diamond (carbon), Si_C-Be_C pair, charge -1, spin 1/2, about C3v symmetry, nucleus: C with 4 C at 1.54 to 1.56 Å, 4.23 Å from the atom with the most spin, mean of 3 alike; HSE06 hybrid DFT; A(¹³C) principal value (smallest in magnitude): 6.87 MHz; principal ¹³C hyperfine coupling constant of intermediate magnitude: 7.17 MHz; A(¹³C) principal value (largest in magnitude): 8.90 MHz; core spin-polarisation contribution to the ¹³C Fermi contact term: -0.16 MHz